{"compound": "F at the Σ5 (001) twist GB in fcc Cu", "system": "solute coverage of one atom per 0.64 nm²", "method": "r²SCAN", "remark": "this method missed its lab check", "minimum segregation energy over all sites, relative to a substitutional site in bulk Cu (negative if bound) [eV]": -0.75}
{"compound": "α-cristobalite SiO2(101) with 4.9 Q3 silanols per nm²", "system": "etch step (*O)3Si(OH) + HF(g) + NH3(g) → (*O)3SiF + H2O(g) + NH3(g) (HF replacing OH, with NH3 as the proton's relay), surface area of 1.63 nm² per cell", "method": "rev-vdW-DF2//r²SCAN+rVV10", "remark": "r2SCAN+rVV10 missed its lab check on barriers; a higher saddle may lie on the way; the saddle covers only a later part of the step; the saddle covers only part of the step", "reverse activation energy from the adsorbed products [eV]": 0.72}
{"compound": "diffusion of the interstitial F along the Σ5 (310)[001] symmetric tilt grain boundary in fluorite CoSi2", "method": "GGA-PBEsol", "remark": "not checked against measurements; some host atoms leave their sites in the lowest form", "migration energy barrier in the [001] direction [eV]": 1.67, "migration energy barrier in the [1-30] direction [eV]": 1.67, "lowest-direction migration energy relative to bulk [eV]": 0.20, "migration barrier in the easiest direction minus the bulk's, plus the segregation energy [eV]": -1.09}
{"compound": "cleavage of the Ti–N bond in Ti(OH)3-NHTi(OH)3 by HO2⁻ in aqueous solution, the O-O bond of the attacking HO2⁻ staying whole, Ti(OH)3-NHTi(OH)3 modelling oxidized Ti nitride surfaces", "system": "explicit solvation by 3 further H2O, 1 mol dm⁻³ etchant, mechanism in which the metal first coordinates the new ligand", "method": "ωB97M-V/C-PCM//B3LYP-D4", "remark": "this method missed its lab check; includes the metal's uptake of water; the metal may hold too few waters; forms with a further bridge, which can be much lower, were left out", "fourth transition-state free energy with respect to infinitely separated reactants (titanium–nitrogen bond cleavage, 25 °C) [kJ/mol]": -111.7, "Gibbs energy ΔG of the post-reactive complex relative to the reactants at infinite separation (25 °C) [kJ/mol]": -182.7}
{"compound": "A-La2O3", "system": "germanium–fluorine complex (Ge_La–F_O), charge -1, spin 1/2, on the O site with 4 La at a mean 2.39 Å, about C1 symmetry, nucleus: Ge with 2 O at 1.93 to 1.99 Å and 1 La at 3.24 Å, part of the defect and with the most spin", "method": "PBEsol on HSE06 geometries", "remark": "this charge is never the stable one; the isotropic part lacks core polarization", "a_iso(⁷³Ge) [MHz]": 27.8, "⁷³Ge axial hyperfine parameter b (defined by A∥ = a + 2b) [MHz]": -22.7}
{"compound": "C(100)-(2×1):H diamond, singly H-terminated dimer atoms", "system": "etch step H2O2(g) → H2O (near the surface, with no covalent bond to it) + O (on a further C and a further H), with the surface's C-H parted (the first reaction of H2O2 near the C-C back bond of (*C)2(*CH)CH), surface area of 1.01 nm² per cell", "method": "transition-state theory on ωB97M-V//r²SCAN+rVV10", "remark": "r2SCAN+rVV10 missed its lab check on barriers; another bond may react more easily; its electronic state is in doubt", "log10 of the reaction rate per free site (s⁻¹) from the gas at 1 Torr and 25 °C": -31.1, "log10 of the reaction rate per free site (s⁻¹) from the gas at 1 Torr and 250 °C": -16.5, "log10 of the reaction rate per free site (s⁻¹) from the gas at 1 Torr and 600 °C": -8.4, "log10 of the unimolecular rate constant in s⁻¹ at 25 °C, adsorbed state to transition state": -24.7, "log10 of the unimolecular rate constant in s⁻¹ at 250 °C, adsorbed state to transition state": -8.9}
{"compound": "amine-functionalized monoclinic HfO2(001) with 3.8 NH2/nm² and 3.8 OH/nm², both in bridging sites, after HF adsorption at 7.6 molecules/nm²", "system": "removal of one surface atom as HfF4(g), surface area of 1.05 nm² per cell", "method": "rev-vdW-DF2//r²SCAN+rVV10", "remark": "not checked against measurements; a rebuilt layer, which a real surface needn't reach; an upper bound; the starting surface has a lower form", "energy of removal at the most favourable site found, using surface ligands where any are needed [eV]": 5.23}
{"compound": "intermediate in the aqueous cleavage of the B-O bond of B(OH)F-OSi(OH)3 (a cluster model of borosilicate glass) by H3PO4 with H3O⁺", "system": "3 further explicit waters, etchant at 1 mol/L, its parts already together, associative path; at this point: adduct", "method": "ωB97M-V/SMD//B3LYP-D4", "Wiberg bond index (WBI) for the B-O bond to the departing group": 0.74, "partial charge on the central B from IAO population analysis [e]": 0.95, "leaving-oxygen IAO charge [e]": -0.89}
{"compound": "diamond cubic Si", "system": "selenium–gold complex (Se_Si–Au_Si), most stable configuration of each charge state", "method": "HSE", "remark": "the spin is unsure", "CTL (+1/0) referenced to the valence band edge, cell volume changed hydrostatically by -1.5% [eV]": 0.511, "CTL (+1/0) referenced to the valence band edge, cell volume changed hydrostatically by +1.5% [eV]": 0.524, "defect level (+1/0) above E_v with -2% biaxial strain in the (001) plane, in the energetically preferred orientation [eV]": 0.338, "defect level (+1/0) above E_v with +2% biaxial strain in the (001) plane, in the energetically preferred orientation [eV]": 0.281, "defect level E(+1/0) − E_v in the most stable orientation, uniaxially stressed along [110] to -1% strain [eV]": 0.412, "defect level E(+1/0) − E_v in the most stable orientation, uniaxially stressed along [110] to +1% strain [eV]": 0.467}
{"compound": "polar Pca2₁ phase of ZrO2 with 6.25 cat.% Al and H on 3.12% of anion sites", "system": "at zero stress, single quasirandom Zr30Al2O62H2 supercell without domain walls, tensor axes: 1 long axis, 3 along P (P = 0 in fluorite)", "method": "r²SCAN", "remark": "not checked against measurements", "piezoelectric strain coefficient d33 [pm/V]": -3.1, "piezoelectric strain coefficient d31 [pm/V]": -3.7, "piezoelectric strain coefficient d32 [pm/V]": -2.6, "piezoelectric strain coefficient d15 [pm/V]": -4.2, "piezoelectric strain coefficient d24 [pm/V]": 9.1, "d33,f with in-plane substrate clamping, along c [pm/V]": -4.95}
{"compound": "sinoite (Si2N2O)", "system": "oxygen–aluminum complex (O_N–Al_Si), charge +1, spin 1/2, about C1 symmetry, nucleus: Si with 1 O at 1.61 Å and 3 N at 1.70 to 1.78 Å, 1.78 Å from the atom with the most spin", "method": "r²SCAN on HSE06 geometries", "remark": "the isotropic part lacks core polarization", "²⁹Si a_iso [MHz]": 21.5, "²⁹Si dipolar hyperfine coupling T (A∥ = a_iso + 2T) [MHz]": 0.23}
{"compound": "initially bare monoclinic WO3(001), after replacing 5.5 O per nm² by S", "system": "1.08 nm² cell", "method": "r²SCAN+rVV10", "mean net atomic charge (Bader) of added S with 1 W neighbours [e]": -0.52, "mean S-W bond length for added S bonded to 1 W [Å]": 2.122}
{"compound": "clean InP(110) surface after uptake of 1.4 N atoms/nm²", "system": "removal of one surface atom as In(g), surface area of 1.47 nm² per cell", "method": "r²SCAN+rVV10", "remark": "not checked against measurements; a rebuilt layer, which a real surface needn't reach; an upper bound; this coverage is unstable against its neighbours, or a lower structure was missed", "energy of removal at the most favourable site found, using surface ligands where any are needed [eV]": 3.04}
{"compound": "alpha-Ge", "system": "copper on a lattice site (Cu_Ge), at the measured lattice, charge -1, spin 1, about C3v symmetry, nucleus: Ge with 4 Ge at 2.44 to 2.45 Å, 3.96 Å from the atom with the most spin, mean of 3 alike", "method": "r²SCAN on HSE06 geometries", "remark": "the ground state is unsure; probably depends on the cell's size; sensitive to the k-mesh", "Voronoi atomic spin population ρ [electrons]": 0.020}
{"compound": "rutile TiO2", "space_group": "P42/mnm", "system": "Mg on Ti's site next to a vacancy of O, charge -1, spin 1/2, about C1 symmetry, nucleus: O with 2 Ti at 1.83 to 1.97 Å and 1 Mg at 1.97 Å, 1.97 Å from the atom with the most spin", "method": "r²SCAN on HSE06 geometries", "remark": "in a test radical the isotropic part was over 25% off the all-electron value", "isotropic ¹⁷O hyperfine constant A_iso [MHz]": 2.47, "anisotropic ¹⁷O hyperfine coupling constant b (A∥ = a + 2b) [MHz]": -0.24}
{"compound": "Rh", "space_group": "Fm-3m", "system": "step edge parallel to [001] between (110) terraces, no reconstruction, monolayer-high, from the (650) vicinal surface with 14.7 Å wide terraces", "method": "GGA-PBEsol", "remark": "rough, as it depends on the slab's thickness; such dipoles came out smaller than the few measured ones", "dipole moment per step-edge period μ_step (positive for a work function decrease) [D]": 0.018}